Computed values

Calculations on In5GaSe6 in Cm with PET-MAD-S 1.6+D3(BJ) (machine-learned potential) yield a shear modulus (Hill average) of 16.06 GPa, a Young's modulus (Hill average) of 40.82 GPa and a Poisson's ratio (Hill average) of 0.271.